Task: estimate the r²SCAN+rVV10 result for the (111) surface plane of orthorhombic LiCaAs (Pnma).
Answer: E_surf 1.00 J/m²

Q: What does r2SCAN meta-GGA give for cubic Zr4Co2N (Fd-3m)?
A: The net magnetization is 0.00 Bohr magnetons per atom.

Task: estimate the r2SCAN meta-GGA result for monoclinic ZrTiNbN4 (P2/m).
Answer: net magnetization 0.00 Bohr magnetons per atom

Q: What does HSE06 hybrid DFT give for orthorhombic Bi2MoO6 (Aea2)?
A: The net magnetization is 0.00 Bohr magnetons per atom.

Q: What does r2SCAN meta-GGA give for orthorhombic KTlLa4O4Te3 (Cmmm)?
A: The mean atomic volume is 25.2 Å³/atom.

Q: What does r²SCAN+rVV10 give for monoclinic Sr3GaSb3 (P2_1/c)?
A: The formation energy from the elements is -1.06 eV atom⁻¹.

Task: estimate the HSE06 hybrid DFT result for tetragonal RbMgAs (P4/nmm).
Answer: calculated smallest direct band-gap energy Eg,dir 1.85 eV and calculated fundamental gap including spin–orbit effects 1.68 eV

Q: What does r²SCAN+U give for orthorhombic GaCrMo2O8 (Immm)?
A: The shear modulus μ is 118 GPa and the modulus of elasticity in tension is 304 GPa.

Q: What does r²SCAN+D4 give for tetragonal BiCdO2Cl (P4mm)?
A: The net magnetization is 0.00 Bohr magnetons per atom.

Q: What does DFT-LDA give for Sc16Ge11Te (P-4) (compare: mixture)?
A: The volume in the local-density approximation is 19.06 Å³/atom, the formation energy in the local density approximation is -0.935 eV atom⁻¹ and the maximum local magnetic moment (LDA) is 0.00 μ_B.

Q: What does r²SCAN+rVV10 give for monoclinic GeAs2O7 (P2_1/c)?
A: The electron effective mass is 0.49 m_e.

Task: estimate the r2SCAN meta-GGA result for hexagonal K3B9C19N4 (P-6m2).
Answer: net magnetization 0.00 Bohr magnetons per atom

Q: What does r2SCAN meta-GGA give for rhombohedral PbBi2S4 (R-3m)?
A: The shear modulus μ is 17 GPa and the modulus of elasticity in tension is 41 GPa.

Q: What does r2SCAN meta-GGA give for Ta4Co2N (Fd-3m)?
A: The net magnetization is 0.43 Bohr magnetons per atom.

Task: estimate the r²SCAN+U+rVV10 result for monoclinic CuGa2Si4O12 (C2).
Answer: mean atomic volume 11.6 Å³/atom

Q: What does r²SCAN+rVV10 give for monoclinic Ni23Ge6Se4 (Cm)?
A: The density is 8.61 g/cm3, the signed distance to the hull of all other phases (positive above) is 6 meV atom⁻¹, the E_coh is 4.77 eV atom⁻¹ and the Fermi-level density of states is 0.34 per eV per atom.

Task: estimate the r2SCAN meta-GGA result for orthorhombic GaF2 (Pnma).
Answer: density 4.06 g/cm3, signed distance to the hull of all other phases (positive above) 99 meV atom⁻¹ and E_coh 3.97 eV atom⁻¹

Task: estimate the HSE06 hybrid DFT result for a neutral sulfur monovacancy in tetragonal BaAg2SiS4 (I-42m).
Answer: E_vac (most electronegative element) 2.59 eV and ΔM_tot per vacancy 0.00 μ_B

Task: estimate the r2SCAN meta-GGA result for tetragonal CaMnPt6Al2 (I4/mmm) (elements: metals).
Answer: minimum site-exchange energy of two unlike atoms -0.40 eV

Task: estimate the r2SCAN meta-GGA result for orthorhombic Sm3AlS6 (Cmc2_1) (remark: 4f moments left out).
Answer: net magnetization 0.00 Bohr magnetons per atom

Task: estimate the r2SCAN meta-GGA result for Ni5InTe2 (I4/mmm).
Answer: mean atomic volume 17.7 Å³/atom

Q: What does r²SCAN+U, scaled to measurement give for LiCaLaWO6 (P21)?
A: The r²SCAN+U emission energy Eem of Mn²⁺ is 1.82 eV.

Q: What does r2SCAN meta-GGA give for the (10-13) surface plane of hexagonal Mn2Ni3Ga (P6_3/mmc)?
A: The r2SCAN-calculated oxygen adsorption energy ΔE_O is -0.80 eV, the r2SCAN-calculated carbon adsorption energy ΔE_C is 1.81 eV and the r2SCAN-calculated ΔΔE_ads(C − O) is 2.61 eV.

Task: estimate the HSE06+D3 result for orthorhombic SiSe (Cmcm).
Answer: mean atomic volume 23.4 Å³/atom

Task: estimate the r²SCAN+U+rVV10 result for triclinic Cu15O16 (P-1).
Answer: mean atomic volume 10.5 Å³/atom

Q: What does the study of doping limits (r²SCAN, against HSE06's band edges) give for orthorhombic K2TaNbO6 (Amm2)?
A: The EC − EF at the n-type doping limit is -1.09 eV.

Q: What does HSEsol give for triclinic Zn15InGe15BiSb32 (P1)?
A: The calculated bandgap is 0.00 eV.

Task: estimate the r2SCAN meta-GGA result for rhombohedral AgPt3F18 (R-3).
Answer: density 4.10 g/cm3, signed distance to the hull of all other phases (positive above) 4 meV atom⁻¹, E_coh 2.94 eV atom⁻¹ and Fermi-level density of states 0.35 per eV per atom

Q: What does r2SCAN meta-GGA give for monoclinic Sr11GdBi11Cu12MgS36 (Pm) (remark: with spin-orbit coupling)?
A: The signed distance to the hull of all other phases (positive above) is 36 meV atom⁻¹.

Task: estimate the HSE06 hybrid DFT result for La3NiGeS7 (P1).
Answer: calculated smallest direct band-gap energy Eg,dir 2.27 eV

Q: What does r2SCAN meta-GGA give for tetragonal Sc2Ru (I4/mmm)?
A: The formation energy from the elements is -0.51 eV atom⁻¹.

Q: What does RPBE give for the (101) surface plane of orthorhombic LaRuAl (Pnma)?
A: The RPBE-calculated nitrogen adsorption energy ΔE_N* is -0.73 eV.